At the PBEsol on HSE06 geometries level, a V$_\text{Si}$-H$_\text{i}$ pair in 4H-silicon carbide (4H polytype, charge 0, spin 3/2, on the hexagonal site of Si, about C3v symmetry) (remark: such values missed their lab check; a state with opposed spins is lower; not HSE06's ground state; not corrected for spin contamination) shows a spin-spin dipolar zero-field splitting parameter D of 1069 MHz and an absolute value of the rhombic ZFS parameter E (spin-spin part) of 0.00 MHz.
At the r2SCAN level, an O atom (bonded to 3 Ga; 2.46 Å from the defect) at an O vacancy (charge +2; the missing O was bonded to 3 Ga; nearest metals Ga at 1.7 Å, Ga at 2.1 Å, Ga at 2.2 Å, Ga at 2.4 Å and Ga at 3.2 Å) in amorphous In-Ga mixed oxide with a molar In-to-Ga ratio of 1:5 (remark: not checked against measurements; a learned potential made the glass; without the cell's charged background, about 0.2 eV higher per unit of positive charge; with the core hole its sign may differ) shows an initial-state O 1s core-level shift (CLS) from the mean O binding energy in the defect-free film of -0.10 eV and an initial-state O 1s core-level shift (CLS) from the same atom's binding energy in the pristine structure of 0.04 eV.
At the HSE06 on r2SCAN+rVV10 geometries level, perovskite-type LaLuO$_{3}$ ((001) film at +1% biaxial strain, space group P21/m) (remark: not checked against measurements; 4f levels left out) shows a computed bandgap energy of 6.59 eV.
According to r2SCAN+rVV10, AbA/CaC/AbA-stacked 3-layer WS$_{2}$ (sites lettered from the bottom, anions in capitals, doped by two symmetric gates, carriers at 300 K, atoms held fixed) (remark: not checked against measurements) has a layer-resolved carrier fraction (layer 1 from the bottom, n$_{e}$ = 1×10¹³ cm⁻²) of 0.26, a layer-resolved carrier fraction (layer 2 from the bottom, n$_{e}$ = 1×10¹³ cm⁻²) of 0.48, a layer-resolved carrier fraction (layer 3 from the bottom, n$_{e}$ = 1×10¹³ cm⁻²) of 0.26, a layer-resolved carrier fraction (layer 1 from the bottom, n$_{e}$ = 3×10¹³ cm⁻²) of 0.32, a layer-resolved carrier fraction (layer 2 from the bottom, n$_{e}$ = 3×10¹³ cm⁻²) of 0.35 and a layer-resolved carrier fraction (layer 3 from the bottom, n$_{e}$ = 3×10¹³ cm⁻²) of 0.32.
According to PBEsol, polar orthorhombic (Pca21) HfO2 with Sc on 6.25% of the cation sites and Ta on 6.25% of the cation sites (stress-free, one quasi-random Hf28Sc2Ta2O64 cell, uniform polarization reversal through the tetragonal structure) (remark: the same calculation in r2SCAN+rVV10 missed its lab check; real films switch at far lower fields) has a homogeneous-switching coercive field from the path's steepest slope, forward of 17.4 MV/cm and a backward intrinsic coercive field (maximum-slope estimate from the switching path) of 19.1 MV/cm.
At the r2SCAN ΔSCF on r2SCAN+rVV10 geometries level, a surface Hf atom (bonded to 6 O, and to Cl of the adsorbate; 1.9 Å below the adsorbate-free surface's top heavy atom; one of 2 alike) beside intact adsorbed MoOCl4 on hydroxylated monoclinic HfO2(-111), with 2.3 terminal OH and 2.3 bridging OH per nm² (coverage 0.76 per nm²) (remark: its lab check passed, but had no case like this; partly dissociated, with a bond stretched by over 18%; its calibration, in a metal, may not carry over; a bond of the surface opens; less sure for a transition metal in a compound) shows a Hf 4f7/2 BE (vs. E$_{vac}$ of the adsorbate-free surface, one-point calibration to experiment) of 21.26 eV.
At the LAK on r2SCAN geometries level, an O atom (bonded to 2 Ga; 1.97 Å from the defect) at interstitial H (charge +1; as a hydroxyl; nearest metals Ga at 2.4 Å, Ga at 2.5 Å, Ga at 2.8 Å, Ga at 3.3 Å and Ga at 3.3 Å) in amorphous form of Ga$_{2}$O$_{3}$ (remark: such values missed their lab check; a learned potential made the glass; includes a lasting rearrangement of the glass) shows an electric quadrupole coupling constant C_Q of the O-17 nucleus of -6.37 MHz.
According to scalar-relativistic r2SCAN, an isolated neutral Na–S atom pair (lowest electronic state found, relative to the separate atoms) (remark: not checked against measurements) has an interatomic potential energy U(r) at r = 0.125 Å of 9074.0 eV, an interatomic potential energy U(r) at r = 0.15 Å of 6689.1 eV, an interatomic potential energy U(r) at r = 0.2 Å of 3939.0 eV, an interatomic potential energy U(r) at r = 0.25 Å of 2477.6 eV, an interatomic potential energy U(r) at r = 0.3 Å of 1648.2 eV and an interatomic potential energy U(r) at r = 0.35 Å of 1155.6 eV.
At the PBE0-D3(BJ)/SMD//B3LYP-D4 level, Si–N bond cleavage by F⁻ in the silicon nitride cluster model Si(OH)F$_{2}$-NHSiH$_{3}$ in aqueous solution (3 further explicit waters, etchant at 1 mol/L, associative path) (remark: this method missed its lab check; ωB97M-V's Si-N barriers are far below those from measured etch rates) shows a Gibbs energy of activation at 25 °C taken as the largest increase from the reactants or any preceding minimum on or off the reaction path of 59.7 kJ/mol and a log₁₀(k$_{TST}$/s⁻¹) per bond (25 °C, [etchant] = 1 M) of 2.3.
At the PBE0-D3(BJ)//ωB97X-D3(BJ) level, the gas-phase dissociative electron attachment e⁻ + ZnEt2(SMe2) → ZnEt(SMe2) + C2H5⁻ (remark: not checked against measurements) shows a 0 K thermochemical limit for the reaction of 3.11 eV.
At the r2SCAN level, a Zn atom (neighbours O at 1.93, 2.07, 2.10 and 2.20 Å; nearest metal Ga at 2.86 Å; 1.91 Å from the defect) at an O vacancy (charge +1; the missing O was bonded to 2 Ga and 1 Zn; nearest metals Ga at 1.7 Å, Zn at 1.9 Å, Zn at 2.5 Å, Ga at 3.2 Å and Zn at 3.6 Å) in amorphous Ga-Zn mixed oxide with a molar Ga-to-Zn ratio of 1:2 (remark: not checked against measurements; a learned potential made the glass; the isotropic part lacks core polarization; this form is never the stable one in HSE06) shows an isotropic HFCC of ⁶⁷Zn of 93.0 MHz, a ⁶⁷Zn hyperfine principal value (smallest in magnitude) of 84.0 MHz, a ⁶⁷Zn HFC tensor principal value of intermediate magnitude of 88.0 MHz and a ⁶⁷Zn hyperfine tensor eigenvalue of greatest magnitude of 107 MHz.
According to r2SCAN+rVV10//rev-vdW-DF2, the reaction TiBr* + H* → Ti* + HBr* on Al-terminated γ-TiAl(110) (remark: the same calculation in rev-vdW-DF2 missed its lab check; the energy of spin polarization is rev-vdW-DF2's; only an estimate, as no saddle converged; the slab's lower magnetic state isn't used) has an E$_{a}$ relative to separately adsorbed reactants of 2.80 eV.